Relaxed structures from a DFT study of an ordered monolayer of the alkene C13H27N (Si-H* + R-CH=CH2 → Si-CH2CH2R*, R = 11-aminoundecyl) on Si(111), with one H on each top Si atom

They can include metastable forms, forms that only their symmetry keeps from distorting, and reference structures, such as a clean host or a free molecule. Many lattices were held, and may come from another functional. Learned potentials proposed many of the starting structures, and made any amorphous part.

A slab (26 C, 60 H, 2 N and 18 Si atoms), relaxed in rev-vdW-DF2 with the first 9 atoms held:
106
Lattice="-5.7655 3.3287 0 -5.7655 -3.3287 0 0 0 48" pbc="T T F"
H -3.844 -2.219 1
H -5.766 1.11 1
H -1.922 1.11 1
Si -3.844 -2.219 2.496
Si -5.766 1.11 2.496
Si -1.922 1.11 2.496
Si -7.687 0 3.28
Si -3.844 0 3.28
Si 0 0 3.28
Si -11.526 -0.002 5.634
Si -7.707 0.001 5.644
Si -3.828 0.007 5.631
Si -5.76 -1.094 6.376
Si -7.674 2.221 6.442
Si -3.863 2.207 6.471
Si -5.746 -1.072 8.706
Si -7.664 2.221 8.806
Si -3.885 2.204 8.852
Si -7.644 -2.174 9.5
Si -3.856 -2.204 9.524
Si -5.806 1.061 9.695
H -7.508 -2.046 10.998
C -3.855 -2.121 11.428
H -3.617 0.03 11.54
H -2.124 -0.854 11.629
C -6.016 0.779 11.621
H -4.897 -2.174 11.789
H -9.118 0.306 11.822
H -7.097 0.641 11.789
H -5.567 -0.196 11.862
C -3.169 -0.881 11.969
H -5.909 2.845 12.224
H -4.375 2.002 12.268
C -5.445 1.887 12.515
C -3.191 -0.792 13.484
H -1.447 0.467 13.572
H -2.955 1.35 13.559
H -4.236 -0.81 13.845
H -8.492 1.628 13.909
C -2.472 0.452 13.981
C -5.559 1.753 14.05
H -5.352 -2.778 14.38
H -9.603 -0.318 14.389
H -5.097 0.812 14.388
H -6.616 1.687 14.353
C -10.647 -0.38 14.745
H -6.443 -1.492 15.529
H -7.959 -0.619 15.531
C -2.418 0.564 15.496
H -1.927 -0.333 15.913
H -3.444 0.544 15.904
C -7.46 -1.506 15.958
C -10.64 -0.357 16.283
H -4.652 -1.538 16.447
H -8.901 0.923 16.439
H -4.388 2.062 16.672
H -5.906 2.933 16.669
C -9.928 0.885 16.844
C -7.376 -1.366 17.473
H -5.644 -0.076 17.471
H -7.168 0.784 17.488
H -6.87 -2.251 17.896
H -8.394 -1.388 17.901
C -6.655 -0.096 17.914
C -4.099 -2.348 18.376
H -2.373 -1.043 18.451
H -3.901 -0.194 18.474
H -5.119 -2.386 18.795
H -9.357 0.09 18.784
C -3.389 -1.084 18.879
C -6.554 0.053 19.429
H -4.835 1.363 19.421
H -6.368 2.207 19.445
H -6.035 -0.824 19.852
H -7.567 0.024 19.867
C -5.844 1.332 19.868
C -3.3 -0.966 20.406
H -1.582 0.352 20.448
H -3.118 1.19 20.476
H -4.311 -1.011 20.846
H -8.542 1.483 20.815
C -2.596 0.308 20.883
H -5.565 -3.018 21.416
H -9.791 -0.527 21.399
C -5.739 1.477 21.385
H -5.209 0.603 21.797
H -6.747 1.432 21.831
C -5.042 2.763 21.83
H -6.519 -1.589 22.446
H -8.049 -0.727 22.387
C -2.497 0.443 22.408
C -7.551 -1.601 22.839
H -1.975 -0.435 22.825
H -3.508 0.403 22.847
C -10.724 -0.43 23.348
H -9.092 0.833 23.516
N -4.326 -2.492 23.752
H -4.446 2.004 23.756
H -5.974 2.873 23.772
H -5.84 -0.141 24.248
C -7.466 -1.377 24.346
N -6.802 -0.087 24.602
H -4.356 -2.399 24.772
H -6.953 -2.24 24.82
H -8.476 -1.332 24.789
H -6.737 0.098 25.606

A slab (26 C, 60 H, 2 N and 18 Si atoms), relaxed in rev-vdW-DF2 with the first 9 atoms held:
106
Lattice="-5.7655 3.3287 0 -5.7655 -3.3287 0 0 0 48" pbc="T T F"
H -3.844 -2.219 1
H -5.766 1.11 1
H -1.922 1.11 1
Si -3.844 -2.219 2.496
Si -5.766 1.11 2.496
Si -1.922 1.11 2.496
Si -7.687 0 3.28
Si -3.844 0 3.28
Si 0 0 3.28
Si -7.691 0.012 5.642
Si -3.833 0.006 5.632
Si -5.766 3.324 5.635
Si -5.759 -1.107 6.392
Si -3.844 2.219 6.437
Si -1.921 -1.098 6.46
Si -5.783 -1.157 8.728
Si -1.961 -1.13 8.833
Si -3.856 2.178 8.798
Si -5.788 1.057 9.538
Si -7.687 -2.218 9.603
Si -9.655 1.059 9.59
H -5.761 1.029 11.053
C -3.769 -2.089 11.495
C -7.427 -1.782 11.459
H -7.812 -0.749 11.542
H -6.337 -1.672 11.58
H -4.171 -1.077 11.695
H -8.449 1.325 11.694
H -9.681 -0.733 12.419
H -11.201 0.129 12.401
C -10.118 0.271 12.533
H -3.3 0.589 12.53
H -1.791 -0.322 12.554
C -2.204 0.702 12.61
C -9.82 0.824 13.932
C -7.62 -2.02 13.969
H -6.528 -1.882 14.031
H -4.486 -1.486 14.005
H -8.038 -1.001 14.03
H -8.726 0.977 14.021
H -1.905 -0.533 15.114
C -10.3 -0.002 15.124
H -3.43 0.346 15.111
H -4.109 2.311 15.079
H -5.626 3.185 15.075
C -2.332 0.488 15.166
H -6.634 -2.051 16.54
H -4.581 -1.645 16.478
H -8.148 -1.179 16.54
C -9.92 0.661 16.45
H -8.823 0.809 16.478
C -1.961 1.132 16.499
H -1.987 -0.675 17.696
C -10.359 -0.104 17.698
H -3.511 0.207 17.701
C -2.412 0.347 17.729
H -4.17 2.208 17.679
H -5.686 3.08 17.682
H -4.614 -1.712 19.013
C -9.953 0.594 18.997
H -8.855 0.739 19.008
C -2.015 1.026 19.039
H -6.688 -2.158 19.057
H -8.201 -1.284 19.063
H -4.193 2.157 20.248
H -2.023 -0.755 20.271
C -10.38 -0.153 20.261
H -3.547 0.125 20.278
C -2.449 0.267 20.291
H -5.707 3.031 20.254
H -6.712 -2.218 21.595
H -4.626 -1.754 21.566
H -8.226 -1.345 21.603
C -9.966 0.552 21.553
H -8.867 0.695 21.557
C -2.039 0.966 21.587
H -2.034 -0.805 22.833
C -10.387 -0.192 22.819
H -3.56 0.073 22.847
H -4.205 2.116 22.803
H -5.715 2.997 22.818
C -2.462 0.217 22.85
H -6.717 -2.237 24.123
H -4.622 -1.796 24.128
C -9.965 0.509 24.111
H -8.866 0.647 24.112
C -2.041 0.921 24.139
H -8.253 -1.401 24.17
H -1.93 -0.848 25.387
C -10.389 -0.246 25.368
H -3.501 -0.044 25.422
C -2.411 0.148 25.405
H -4.215 2.059 25.353
H -5.717 2.955 25.374
H -6.753 -2.054 26.579
H -4.621 -1.868 26.689
C -9.963 0.429 26.668
H -8.863 0.549 26.679
C -2.011 0.877 26.684
H -8.449 -1.594 26.843
N -10.353 -0.394 27.817
N -2.024 -0.041 27.843
H -5.61 2.814 27.849
H -2.93 -0.52 27.875
H -10.071 0.046 28.695
H -1.983 0.51 28.706

A slab (26 C, 60 H, 2 N and 18 Si atoms), relaxed in rev-vdW-DF2 with the first 9 atoms held:
106
Lattice="-5.7655 3.3287 0 -5.7655 -3.3287 0 0 0 48" pbc="T T F"
H -3.844 -2.219 1
H -5.766 1.11 1
H -1.922 1.11 1
Si -3.844 -2.219 2.496
Si -5.766 1.11 2.496
Si -1.922 1.11 2.496
Si -7.687 0 3.28
Si -3.844 0 3.28
Si 0 0 3.28
Si -7.692 0.011 5.643
Si -3.833 0.004 5.633
Si -5.766 3.322 5.636
Si -5.759 -1.109 6.393
Si -3.844 2.218 6.438
Si -1.922 -1.099 6.462
Si -5.782 -1.159 8.73
Si -1.962 -1.133 8.836
Si -3.857 2.176 8.8
Si -5.789 1.054 9.539
Si -9.656 1.055 9.595
Si -1.921 1.109 9.603
H -5.762 1.027 11.055
C -3.772 -2.1 11.503
C -7.426 -1.785 11.46
H -7.808 -0.751 11.544
H -6.336 -1.679 11.582
H -4.173 -1.088 11.706
H -8.452 1.314 11.702
H -9.685 -0.746 12.421
H -11.205 0.115 12.403
H -1.797 -0.328 12.547
C -10.122 0.258 12.538
H -3.304 0.587 12.523
C -2.207 0.697 12.606
C -9.826 0.806 13.94
C -7.624 -2.031 13.968
H -6.532 -1.895 14.032
H -4.491 -1.505 14.015
H -8.041 -1.012 14.033
H -8.732 0.957 14.03
H -1.914 -0.551 15.102
C -10.308 -0.024 15.129
H -3.437 0.331 15.103
H -4.118 2.289 15.081
H -5.634 3.165 15.079
C -2.339 0.47 15.159
H -6.641 -2.078 16.537
H -4.584 -1.67 16.488
H -8.153 -1.202 16.54
C -9.927 0.635 16.458
H -8.829 0.78 16.486
C -1.968 1.108 16.495
H -1.996 -0.703 17.687
C -10.367 -0.13 17.706
H -3.52 0.18 17.692
C -2.421 0.32 17.722
H -4.182 2.179 17.685
H -5.695 3.057 17.689
H -6.697 -2.184 19.048
H -4.617 -1.738 19.02
C -9.96 0.566 19.005
H -8.861 0.708 19.015
C -2.024 0.999 19.031
H -8.211 -1.311 19.055
H -2.029 -0.781 20.267
C -10.386 -0.177 20.272
H -3.554 0.099 20.274
C -2.456 0.242 20.284
H -4.202 2.131 20.26
H -5.714 3.01 20.266
H -6.716 -2.238 21.58
H -4.627 -1.773 21.571
H -8.229 -1.362 21.585
C -9.969 0.532 21.561
H -8.87 0.673 21.562
C -2.043 0.947 21.574
H -2.041 -0.814 22.835
C -10.386 -0.204 22.835
H -3.563 0.07 22.845
C -2.465 0.209 22.844
H -4.204 2.104 22.824
H -5.714 2.985 22.838
H -6.709 -2.258 24.11
H -4.62 -1.8 24.136
H -8.223 -1.384 24.131
C -9.958 0.507 24.12
H -8.86 0.651 24.109
C -2.037 0.926 24.122
H -2.008 -0.829 25.385
C -10.361 -0.241 25.391
H -3.53 0.063 25.45
C -2.433 0.195 25.404
H -4.183 2.067 25.38
H -5.689 2.954 25.411
H -6.64 -2.186 26.544
H -4.53 -1.831 26.681
C -9.913 0.454 26.675
H -8.81 0.538 26.667
C -1.947 0.912 26.664
H -8.219 -1.447 26.761
H -2.135 -0.822 27.775
N -10.303 -0.318 27.864
N -2.151 0.19 27.928
H -5.54 3.127 28.057
H -3.071 0.422 28.311
H -9.819 0.035 28.692

A slab (26 C, 62 H, 2 N and 24 Si atoms), relaxed in rev-vdW-DF2 with the first 12 atoms held:
114
Lattice="7.6873 0 0 3.8437 6.6574 0 0 0 48" pbc="T T F"
H 1.922 1.11 1
H 5.766 1.11 1
H 3.844 4.438 1
H 7.687 4.438 1
Si 1.922 1.11 2.496
Si 5.766 1.11 2.496
Si 3.844 4.438 2.496
Si 7.687 4.438 2.496
Si 0 0 3.28
Si 3.844 0 3.28
Si 1.922 3.329 3.28
Si 5.766 3.329 3.28
Si 7.681 0.007 5.642
Si 5.777 3.325 5.629
Si 9.603 3.337 5.642
Si 7.699 6.654 5.628
Si 3.847 2.222 6.39
Si 5.77 5.549 6.389
Si 7.689 2.222 6.463
Si 9.611 5.551 6.463
Si 3.854 2.224 8.728
Si 5.777 5.552 8.727
Si 7.667 2.227 8.838
Si 9.588 5.556 8.838
Si 1.946 1.107 9.503
Si 3.868 4.437 9.503
Si 5.726 1.129 9.615
Si 7.648 4.458 9.614
H 2.073 1.031 11.004
H 3.996 4.365 11.003
H 7.685 0.379 11.518
C 5.688 1.21 11.531
H 9.608 3.708 11.516
C 7.61 4.537 11.531
H 5.869 2.261 11.823
H 7.79 5.588 11.823
H 4.678 0.961 11.906
H 6.599 4.287 11.905
H 8.372 2.566 11.997
H 10.292 5.895 11.999
C 6.762 0.289 12.122
C 8.684 3.617 12.12
H 1.543 0.118 13.196
H 3.465 3.448 13.195
C 7.152 0.531 13.582
C 9.075 3.859 13.581
H 2.56 2.042 13.744
H 4.479 5.371 13.745
H 7.284 1.615 13.759
H 9.205 4.943 13.759
C 2.689 3.127 13.918
C 4.61 6.456 13.92
H 6.338 0.212 14.262
H 8.261 3.537 14.259
H 5.299 3.213 14.811
H 7.22 6.544 14.811
C 1.286 0.031 15.335
H 4.586 1.689 15.334
C 3.208 3.36 15.334
H 6.509 5.018 15.331
H 1.306 1.117 15.547
H 3.229 4.446 15.546
C 4.602 2.773 15.553
C 6.524 6.102 15.552
H 2.503 2.928 16.071
H 4.426 6.255 16.072
H 7.243 2.893 16.446
H 9.167 6.224 16.446
H 6.549 1.354 16.954
C 5.145 3.002 16.962
H 8.473 4.684 16.95
C 7.068 6.33 16.96
H 3.224 0.756 17.183
C 6.548 2.437 17.179
H 5.145 4.086 17.184
C 8.471 5.766 17.177
H 4.453 2.548 17.698
H 6.377 5.876 17.696
H 1.487 2.552 18.078
H 3.41 5.881 18.077
H 0.792 1.014 18.582
C 7.078 2.665 18.594
H 2.715 4.341 18.58
C 9.001 5.992 18.593
H 5.165 0.418 18.815
C 8.479 2.096 18.81
H 7.087 3.749 18.813
C 10.402 5.423 18.809
H 6.381 2.217 19.33
H 8.304 5.542 19.327
H 3.427 2.253 19.654
H 5.349 5.584 19.651
H 2.772 0.692 20.163
C 1.339 2.319 20.221
H 4.699 4.022 20.16
C 3.261 5.644 20.22
C 2.756 1.774 20.391
C 4.68 5.104 20.389
H 7.085 0.068 20.454
H 9.01 3.4 20.452
H 8.347 1.841 20.954
H 10.272 5.163 20.954
H 4.749 0.512 21.576
H 6.689 3.859 21.568
N 4.73 1.507 21.825
C 3.339 1.987 21.783
N 6.659 4.853 21.822
C 5.263 5.32 21.78
H 3.339 3.064 22.025
H 5.253 6.397 22.024
H 2.68 1.496 22.531
H 4.609 4.822 22.529
H 5.108 1.579 22.773
H 7.035 4.923 22.772

A slab (26 C, 62 H, 2 N and 24 Si atoms), relaxed in rev-vdW-DF2 with the first 12 atoms held:
114
Lattice="-3.8437 6.6574 0 -5.7655 -3.3287 0 0 0 48" pbc="T T F"
H -3.844 -2.219 1
H -5.766 1.11 1
H -1.922 1.11 1
H -3.844 4.438 1
Si -3.844 -2.219 2.496
Si -5.766 1.11 2.496
Si -1.922 1.11 2.496
Si -3.844 4.438 2.496
Si -3.844 0 3.28
Si 0 0 3.28
Si -5.766 3.329 3.28
Si -1.922 3.329 3.28
Si -5.764 -3.326 5.648
Si -7.674 0.008 5.641
Si -3.851 -0.011 5.633
Si -5.778 3.329 5.631
Si -1.924 -1.111 6.425
Si -3.842 2.222 6.371
Si -5.763 -1.111 6.471
Si -7.687 2.223 6.467
Si -3.845 2.218 8.7
Si -5.751 -1.096 8.849
Si -7.673 2.237 8.842
Si -5.777 5.537 8.779
Si -1.95 1.11 9.517
Si -3.849 4.414 9.518
Si -5.718 1.146 9.594
Si -3.825 -2.203 9.659
H -2.106 1.087 11.017
H -3.93 4.309 11.022
C -5.548 1.203 11.5
H -9.373 3.121 11.53
C -7.639 4.418 11.585
H -7.215 -0.163 11.679
H -4.703 0.544 11.776
H -5.253 2.222 11.818
H -6.836 3.722 11.891
H -5.891 -1.884 11.99
H -3.503 -1.247 11.978
H -7.626 1.502 12.03
C -5.155 -2.692 12.14
C -6.836 0.746 12.185
H -4.677 5.244 13.247
H -2.389 2.164 13.527
H -1.606 0.121 13.644
C -9.046 3.521 13.607
C -6.725 0.432 13.676
H -8.196 2.847 13.825
H -5.85 -0.222 13.855
H -3.104 3.715 13.949
C -4.597 6.125 13.916
C -2.233 3.064 14.154
H -5.076 -2.266 14.278
H -6.538 1.357 14.257
H -5.958 3.921 14.932
H -3.056 -1.282 15.267
H -3.497 0.92 15.297
C -4.754 5.666 15.367
C -2.248 2.648 15.621
C -6.003 4.812 15.592
H -4.392 2.391 15.673
H -3.86 5.089 15.672
C -3.486 1.816 15.948
H -1.334 2.069 15.856
H -0.94 -0.111 16.036
H -2.212 3.544 16.271
H -7.338 2.58 16.623
H -8.319 4.013 16.935
H -4.779 -0.381 17.012
C -6.183 4.361 17.043
C -7.409 3.477 17.269
H -5.728 1.065 17.358
C -3.592 1.38 17.405
H -5.277 3.819 17.374
C -4.82 0.512 17.666
H -2.676 0.83 17.697
H -6.252 5.253 17.696
H -3.625 2.274 18.057
H -2.943 4.571 18.345
H -3.945 5.993 18.639
H -6.114 -1.713 18.706
C -7.576 3.046 18.727
H -7.094 -0.278 19.022
C -8.789 2.15 18.977
C -4.966 0.073 19.121
H -6.663 2.523 19.067
C -6.185 -0.816 19.352
H -4.05 -0.464 19.436
H -7.653 3.947 19.367
H -5.035 0.963 19.774
H -4.167 3.174 20.114
H -5.28 4.521 20.331
H -1.716 0.276 20.374
C -3.169 5.067 20.442
H -2.718 1.707 20.632
C -4.325 4.1 20.699
C -6.361 -1.251 20.807
H -7.988 1.28 20.786
C -1.819 1.184 21
H -5.45 -1.78 21.147
H -9.058 2.644 21.065
H -6.448 -0.354 21.449
H -3.274 -0.829 21.984
H -4.9 1.712 22.221
C -4.472 3.73 22.176
C -2.05 0.769 22.446
N -5.397 2.602 22.364
N -3.308 0.013 22.57
H -3.459 3.539 22.594
H -4.869 4.6 22.727
H -1.162 0.209 22.809
H -2.137 1.671 23.078
H -5.734 2.578 23.329
H -3.438 -0.311 23.532

A slab (26 C, 62 H, 2 N and 24 Si atoms), relaxed in rev-vdW-DF2 with the first 12 atoms held:
114
Lattice="7.6873 0 0 3.8437 6.6574 0 0 0 48" pbc="T T F"
H 1.922 1.11 1
H 5.766 1.11 1
H 3.844 4.438 1
H 7.687 4.438 1
Si 1.922 1.11 2.496
Si 5.766 1.11 2.496
Si 3.844 4.438 2.496
Si 7.687 4.438 2.496
Si 0 0 3.28
Si 3.844 0 3.28
Si 1.922 3.329 3.28
Si 5.766 3.329 3.28
Si 7.675 0.004 5.643
Si 5.772 3.324 5.629
Si 9.598 3.333 5.642
Si 7.694 6.652 5.629
Si 3.841 2.218 6.392
Si 5.763 5.547 6.391
Si 7.683 2.22 6.464
Si 9.605 5.548 6.464
Si 3.841 2.214 8.731
Si 5.764 5.543 8.731
Si 7.667 2.239 8.84
Si 9.589 5.567 8.84
Si 1.932 1.098 9.507
Si 3.854 4.426 9.508
Si 5.726 1.139 9.617
Si 7.648 4.469 9.618
H 2.058 1.028 11.01
H 3.979 4.357 11.01
C 5.622 1.142 11.534
C 7.546 4.47 11.535
H 9.258 3.147 11.576
H 11.181 6.48 11.574
H 4.803 0.456 11.82
H 6.725 3.786 11.821
H 5.322 2.142 11.898
H 7.248 5.471 11.899
H 7.708 1.475 12.017
H 9.632 4.801 12.015
C 6.95 0.684 12.151
C 8.873 4.011 12.151
H 2.562 2.006 13.301
H 4.485 5.336 13.3
C 6.911 0.265 13.623
C 8.834 3.595 13.624
H 1.381 0.182 13.839
H 7.961 2.939 13.803
H 3.303 3.508 13.84
H 9.884 6.263 13.799
C 2.429 2.851 14.007
C 4.351 6.181 14.006
H 6.758 1.147 14.275
H 8.686 4.479 14.275
H 3.622 0.552 14.94
H 5.536 3.877 14.935
C 2.461 2.305 15.434
C 4.385 5.635 15.433
H 4.595 1.922 15.469
H 6.517 5.245 15.458
H 1.523 1.757 15.64
H 3.446 5.09 15.642
C 3.654 1.378 15.678
C 5.575 4.704 15.672
H 2.484 3.141 16.16
H 4.414 6.471 16.158
H 6.704 2.315 16.582
H 8.621 5.642 16.59
H 5.817 0.327 17.066
C 3.703 0.795 17.089
H 7.742 3.659 17.062
C 5.628 4.124 17.084
H 2.747 0.283 17.308
C 6.788 3.153 17.302
H 4.672 3.612 17.307
C 8.707 6.481 17.309
H 3.774 1.62 17.825
H 5.701 4.95 17.817
H 7.888 0.763 18.244
H 9.811 4.093 18.249
H 1.269 2.098 18.675
C 6.851 2.598 18.725
H 3.191 5.427 18.683
C 8.772 5.927 18.732
C 7.999 1.614 18.945
H 5.892 2.107 18.975
C 9.921 4.943 18.951
H 7.814 5.435 18.983
H 5.028 0.109 19.447
H 6.949 3.437 19.44
H 3.253 2.515 19.915
H 5.18 5.849 19.905
H 2.48 0.49 20.241
H 4.4 3.812 20.245
C 8.081 1.082 20.375
C 10.001 4.408 20.382
C 1.515 0.062 20.566
C 3.434 3.386 20.573
H 7.11 0.635 20.658
H 9.03 3.96 20.661
H 8.225 1.929 21.073
H 10.143 5.253 21.081
H 6.31 4.362 21.648
H 4.373 1.02 21.673
C 3.575 2.896 22.011
C 5.496 6.228 22.004
N 4.653 1.901 22.12
N 6.577 5.236 22.116
H 2.589 2.527 22.365
H 4.508 5.855 22.351
H 1.908 0.423 22.658
H 3.837 3.749 22.662
H 4.831 1.671 23.101
H 6.738 4.99 23.095

A slab (26 C, 64 H, 2 N and 30 Si atoms), relaxed in rev-vdW-DF2 with the first 15 atoms held:
122
Lattice="-7.6874 6.6574 0 -5.7655 -3.3287 0 0 0 48" pbc="T T F"
H -3.844 -2.219 1
H -9.609 1.11 1
H -5.766 1.11 1
H -1.922 1.11 1
H -7.687 4.438 1
Si -3.844 -2.219 2.496
Si -9.609 1.11 2.496
Si -5.766 1.11 2.496
Si -1.922 1.11 2.496
Si -7.687 4.438 2.496
Si -7.687 0 3.28
Si -3.844 0 3.28
Si 0 0 3.28
Si -9.609 3.329 3.28
Si -5.766 3.329 3.28
Si -7.684 -0.006 5.638
Si -3.847 0 5.636
Si -9.609 3.327 5.639
Si -5.77 3.333 5.637
Si -7.686 6.655 5.634
Si -5.76 -1.118 6.436
Si -1.922 -1.106 6.425
Si -11.53 2.223 6.437
Si -7.685 2.212 6.431
Si -3.849 2.224 6.423
Si -5.748 -1.097 8.795
Si -1.928 -1.094 8.78
Si -7.682 2.213 8.789
Si -3.865 2.234 8.776
Si -11.533 2.254 8.797
Si -1.935 1.136 9.537
Si -7.689 4.44 9.526
Si -3.823 -2.193 9.62
Si -9.616 1.122 9.555
Si -5.762 1.116 9.591
H -2.009 1.139 11.046
H -7.706 4.402 11.032
H -9.613 1.106 11.069
H -13.275 3.244 11.442
C -5.749 0.899 11.489
C -11.409 4.361 11.531
H -6.282 -0.058 11.642
H -10.591 3.644 11.746
H -4.701 0.708 11.794
H -3.397 -1.327 11.955
H -7.338 2.306 12.01
C -5.036 -2.784 12.164
H -5.697 -1.921 12.357
C -6.369 1.955 12.412
H -5.714 2.846 12.46
H -7.817 -0.233 12.982
H -8.49 5.125 13.002
H -11.812 2.263 13.284
C -12.57 3.056 13.447
C -6.585 1.364 13.813
C -7.772 0.396 13.892
H -8.719 0.972 13.903
C -8.125 5.729 13.856
H -1.208 -0.15 14.026
H -5.663 0.83 14.111
H -3.206 1.253 14.304
H -9.369 3.318 14.341
H -12.178 3.691 14.265
H -6.724 2.17 14.555
H -7.108 4.2 14.99
H -6.764 -1.11 15.062
C -7.703 -0.522 15.111
C -8.017 4.825 15.083
C -3.121 1.85 15.235
H -4.06 2.433 15.308
C -9.233 3.918 15.264
H -10.146 4.538 15.356
H -4.289 -0.653 15.667
H -10.436 1.443 15.674
H -7.626 0.087 16.034
H -7.865 5.438 15.993
H -2.069 0.322 16.347
C -3.003 0.91 16.435
H -8.202 2.378 16.378
C -9.129 2.978 16.464
C -4.187 -0.043 16.588
C -10.325 2.038 16.603
H -5.123 0.542 16.664
H -11.253 2.635 16.689
H -5.376 -2.508 17.027
H -5.734 2.879 17.004
H -2.891 1.509 17.361
H -9.021 3.565 17.397
H -3.14 -1.568 17.712
H -9.283 0.503 17.717
C -4.069 -0.972 17.795
C -10.214 1.094 17.8
C -5.638 3.475 17.932
C -5.264 -1.911 17.954
H -6.574 4.06 18.009
H -6.196 -1.324 18.054
H -6.776 0.957 18.287
H -8.311 5.558 18.326
H -3.956 -0.359 18.713
H -10.111 1.699 18.724
C -5.147 -2.858 19.148
H -4.596 1.947 19.058
C -5.539 2.523 19.125
H -11.892 3.223 19.074
C -6.726 1.565 19.209
C -8.251 6.165 19.248
H -1.501 0.094 19.299
H -7.665 2.15 19.252
H -5.078 -2.262 20.08
H -5.472 3.116 20.061
N -7.749 -0.368 20.335
H -8.658 0.099 20.269
H -10.151 4.659 20.292
H -5.706 0.077 20.401
C -6.666 0.625 20.407
N -9.234 4.21 20.379
H -7.2 4.698 20.434
C -8.171 5.226 20.445
H -7.774 -0.948 21.178
H -9.26 3.65 21.235
H -6.679 1.231 21.34
H -8.193 5.831 21.378

A slab (26 C, 64 H, 2 N and 30 Si atoms), relaxed in rev-vdW-DF2 with the first 15 atoms held:
122
Lattice="-7.6874 6.6574 0 -5.7655 -3.3287 0 0 0 48" pbc="T T F"
H -3.844 -2.219 1
H -9.609 1.11 1
H -5.766 1.11 1
H -1.922 1.11 1
H -7.687 4.438 1
Si -3.844 -2.219 2.496
Si -9.609 1.11 2.496
Si -5.766 1.11 2.496
Si -1.922 1.11 2.496
Si -7.687 4.438 2.496
Si -7.687 0 3.28
Si -3.844 0 3.28
Si 0 0 3.28
Si -9.609 3.329 3.28
Si -5.766 3.329 3.28
Si -7.692 0.003 5.638
Si -3.835 -0.011 5.644
Si -0.012 0.001 5.634
Si -9.608 3.33 5.637
Si -5.765 3.324 5.636
Si -5.77 -1.106 6.425
Si -11.538 2.224 6.402
Si -7.687 2.223 6.436
Si -3.842 2.21 6.431
Si -9.599 5.536 6.465
Si -11.567 2.226 8.746
Si -5.788 -1.104 8.779
Si -7.693 2.24 8.797
Si -3.843 2.209 8.789
Si -9.59 5.547 8.842
Si -3.865 -2.215 9.536
Si -9.638 1.121 9.494
Si -5.775 1.112 9.557
Si -1.921 1.117 9.606
Si -7.661 4.433 9.654
H -3.944 -2.242 11.045
H -9.697 1.127 10.997
H -5.766 1.103 11.07
C -1.919 0.997 11.512
H -6.201 4.001 11.528
C -7.256 4.338 11.535
H -2.491 0.076 11.732
H -6.647 -2.542 11.841
H -8.391 2.507 11.876
H -3.454 2.499 11.888
H -7.234 5.365 11.95
H -9.769 4.739 12.217
H -7.581 -0.305 12.298
C -2.501 2.156 12.331
C -8.09 3.41 12.435
H -10.711 2.498 12.616
C -9.335 4.097 13.004
H -4.043 0.121 13.052
H -7.457 3.046 13.265
C -10.426 3.135 13.475
H -11.334 3.713 13.734
C -2.758 1.723 13.781
H -9.035 4.783 13.823
C -3.977 0.803 13.923
H -4.905 1.408 13.896
H -5.543 3.897 14.043
H -1.86 1.198 14.155
H -5.272 -1.559 14.409
H -8.654 -0.719 14.429
H -9.141 1.673 14.459
C -10.08 2.225 14.658
C -5.449 4.56 14.925
H -6.406 5.118 14.983
H -3.014 -0.66 15.175
C -3.938 -0.05 15.189
C -5.143 -0.974 15.342
H -6.065 -0.37 15.447
H -6.615 2.121 15.484
H -9.889 2.839 15.561
H -0.549 -0.156 15.773
H -3.854 0.601 16.082
H -4.374 3.104 16.123
C -5.305 3.699 16.18
C -6.5 2.764 16.38
H -7.428 3.369 16.434
H -11.776 4.129 16.413
C -5.013 -1.93 16.528
C -6.206 -2.869 16.688
H -1.371 1.055 16.761
H -7.726 0.342 16.863
H -5.196 4.348 17.071
H -9.351 4.665 17.154
H -4.876 -1.342 17.457
H -5.481 1.268 17.569
C -6.404 1.876 17.622
C -7.609 0.948 17.783
H -7.104 5.582 17.823
H -8.534 1.551 17.862
C -8.023 6.194 17.902
C -9.236 5.281 18.068
H -2.468 -0.768 18.15
H -2.993 1.765 18.171
H -6.299 2.518 18.52
H -10.391 2.785 18.469
H -0.212 0.156 18.814
H -6.572 -0.577 18.917
C -7.511 0.007 18.985
C -2.936 2.381 19.087
H -3.875 2.965 19.134
H -8.206 3.773 19.235
C -9.145 4.357 19.283
C -10.334 3.403 19.384
H -11.27 3.992 19.421
H -7.433 0.607 19.915
N -3.945 0.448 20.231
H -4.855 0.91 20.158
H -9.085 4.972 20.204
H -1.904 0.909 20.289
C -2.868 1.45 20.293
H -6.472 5.213 20.441
N -5.549 4.777 20.526
H -9.287 1.957 20.596
C -10.263 2.477 20.592
H -3.967 -0.122 21.08
H -2.884 2.063 21.221
H -5.564 4.219 21.383
H -10.301 3.092 21.518
